DFT results

When Lu2H5 (R-3m) is calculated with r2SCAN+rVV10, the minimum plasma frequency over polarization directions is 3.34 eV, the total solar absorptance of a smooth, flat surface is 59 %, the −ε′/ε″ (633 nm) is 0.00, the reflectance R at λ = 633 nm is 37 % and the VLT of a 10 nm film is 40 %.

When Al2Zr3C4 (R-3m) (wavelength: 633, thickness: 10) is calculated with PBE, the minimum plasma frequency over polarization directions is 1.94 eV, the reflectance R at λ = 633 nm is 40 %, the −ε′/ε″ (633 nm) is 0.07, the perceptual lightness L* is 62, the a* (redness/greenness) is 11 and the b* component in CIE L*a*b* color space is -2.

We ran r2SCAN on CuLiS4 (Pna2_1) and found that its minimum plasma frequency over polarization directions is 1.34 eV, its total solar absorptance of a smooth, flat surface is 57 %, its −ε′/ε″ (633 nm) is 0.12, its reflectance R at λ = 633 nm is 23 %, its visible light transmittance of a film 10 nm thick is 83 % and its difference in reflectivity between polarization directions at a wavelength of 633 nm is 20 points.

We ran r2SCAN+rVV10 on dicalcium nitride (Ca2N) (R-3m) and found that its minimum plasma frequency over polarization directions is 0.90 eV, its total solar absorptance of a smooth, flat surface is 67 %, its −ε′/ε″ (1550 nm) is 4.44, its reflectance R at λ = 1550 nm is 66 %, its visible light transmittance of a film 10 nm thick is 68 % and its difference in reflectivity between polarization directions at a wavelength of 1550 nm is 76 points.

When BiPtBa (P-6m2) (wavelength: 633, thickness: 10) is calculated with PBEsol, the minimum plasma frequency over polarization directions is 2.44 eV, the reflectance R at λ = 633 nm is 53 %, the −ε′/ε″ (633 nm) is 0.19, the perceptual lightness L* is 73, the a* (redness/greenness) is 4 and the b* component in CIE L*a*b* color space is 14.

When Ag2I3Br4 (R-3m) is calculated with r2SCAN, the minimum plasma frequency over polarization directions is 1.11 eV, the total solar absorptance of a smooth, flat surface is 73 %, the −ε′/ε″ (633 nm) is 0.00, the reflectance R at λ = 633 nm is 27 % and the visible light transmittance of a film 10 nm thick is 38 %.

When Cu16Si11O24 (P-4) (wavelength: 633, thickness: 10) is calculated with r2SCAN, the minimum plasma frequency over polarization directions is 0.00 eV, the E_p,mid/E_p,max of the three principal plasma energies is 1, the reflectance R at λ = 633 nm is 36 %, the −ε′/ε″ (633 nm) is 0.00, the perceptual lightness L* is 62 and the a* (redness/greenness) is 0.00.

When Li3AsI (P6_3/mmc) is calculated with r2SCAN+rVV10, the minimum plasma frequency over polarization directions is 0.24 eV, the total solar absorptance of a smooth, flat surface is 68 %, the −ε′/ε″ (633 nm) is 0.00 and the reflectance R at λ = 633 nm is 36 %.

We ran r2SCAN on Zr5Li2S8 (C2/m) and found that its minimum plasma frequency over polarization directions is 1.96 eV, its total solar absorptance of a smooth, flat surface is 55 %, its −ε′/ε″ (633 nm) is 0.42, its reflectance R at λ = 633 nm is 45 %, its visible light transmittance of a film 10 nm thick is 75 % and its difference in reflectivity between polarization directions at a wavelength of 633 nm is 36 points.

We ran r2SCAN on YGeS (P4/nmm) (wavelength: 633, thickness: 10) and found that its minimum plasma frequency over polarization directions is 1.17 eV, its E_p,mid/E_p,max of the three principal plasma energies is 1, its reflectance R at λ = 633 nm is 58 %, its −ε′/ε″ (633 nm) is 0.59, its perceptual lightness L* is 76 and its a* (redness/greenness) is 0.00.

We ran r2SCAN on YCaS2 (R-3m) and found that its minimum plasma frequency over polarization directions is 3.89 eV, its total solar absorptance of a smooth, flat surface is 46 %, its −ε′/ε″ (633 nm) is 1.15, its reflectance R at λ = 633 nm is 57 %, its visible light transmittance of a film 10 nm thick is 89 % and its difference in reflectivity between polarization directions at a wavelength of 633 nm is 32 points.

When MgZr2CF4 (P-3m1) is calculated with r2SCAN+rVV10, the minimum plasma frequency over polarization directions is 0.01 eV, the total solar absorptance of a smooth, flat surface is 45 %, the −ε′/ε″ (1550 nm) is 2.66, the reflectance R at λ = 1550 nm is 67 % and the difference in reflectivity between polarization directions at a wavelength of 1550 nm is 72 points.